KTlGeSe3 in C2/m by r²SCAN+rVV10 → density ρ 5.10 g cm⁻³, energy above the lowest-energy combination of other phases 0 meV atom⁻¹, atomization energy per atom 3.30 eV per atom
SbSe$_3$Te in P-1, (101) surface by r²SCAN+rVV10 → specific surface energy 0.21 J m-2
SbSc$_2$Te in P6$_3$/mmc by r²SCAN → ħω_p (r²SCAN) 3.19 eV, electrical resistivity of a square nanowire 8 nm wide at 300 K (r2SCAN) 41.6 μΩ-cm, Ziman resistivity ρ$_e$-ph at T = 77 K (r²SCAN) 4.86 μΩ-cm, Drude mean free time of electrons at 300 K from the r2SCAN functional 14.2 fs, temperature coefficient of resistivity (TCR) due to electron-phonon scattering at 300 K, calculated with r2SCAN 0.367 % per K, r2SCAN electrical resistivity anisotropy ratio (max/min) 2.63
AsSSc in Pnma, temperature: 300 by HSE06 → 4ph share of the total scattering rate of heat-carrying phonons at 300 K (HSE06 phonon BTE) 5.3 %, phonon mean free path at 50% cumulative lattice thermal conductivity at 300 K (BTE, HSE06) 11.1 nm
MgHg4Te5 in I-4, temperature: 300 by HSE06 → HSE06 BTE lattice thermal conductivity κ$_L$ in the best-conducting direction at 300 K 1.00 W m⁻¹ K⁻¹, mean phonon thermal conductivity κ$_{ph}$ at 300 K for isotopically pure material (Boltzmann transport, HSE06) 0.99 W m⁻¹ K⁻¹, 4ph share of the total scattering rate of heat-carrying phonons at 300 K (HSE06 phonon BTE) 28.3 %, phonon mean free path at 50% cumulative lattice thermal conductivity at 300 K (BTE, HSE06) 161.5 nm, lattice thermal conductivity along the a axis at 300 K from the Boltzmann transport equation with HSE06 1.00 W m⁻¹ K⁻¹, κ$_{ph}$,b (300 K, HSE06 BTE) 1.00 W m⁻¹ K⁻¹
Li3Pd4Sb in I4/mmm by Meep, on r²SCAN → wire-grid extinction ratio (ER) at λ = 365 nm 19.7 dB, pass-axis transmittance of the wire grid at 365 nm 63 %
SrN2 in I4/mmm by r²SCAN+rVV10 → atomic volume 15.2 Å^3/atom
S$_4$Sc$_5$Si in I4/m by r²SCAN with the coupling to phonons → Sommerfeld coefficient γ (r2SCAN, SOC-corrected where applicable) 13.22 mJ/(mol K²)
Ag$_3$Hf in P4/nmm, (001) surface by r²SCAN → specific surface energy 0.95 J m-2
Ag2Ga2TeS3 in C2, (101) surface by r²SCAN → specific surface energy 0.41 J m-2
AgNa$_2$P in Cmcm by r²SCAN+rVV10 → compression modulus 37 GPa
B$_2$Pt$_5$ in C2/c, (100) surface by r²SCAN → work function φ 5.46 eV